DFT results

At the optB88-vdW level, WSTe (space group P63mc) (P3m1 order with 40% unlike pairs) (remark: doubtful: it includes the strain energy of another functional's geometry) shows an energy relative to the P-3m1 order with 10% unlike pairs of -18.00 meV/atom.
At the SevenNet-0 (machine-learned potential) level, ordered Ba₀.₅Sr₀.₅NbO₃ (space group Fm3̄m, cubic) shows a lowest optical phonon at the zone centre (negative if imaginary) of 63.60 cm⁻¹.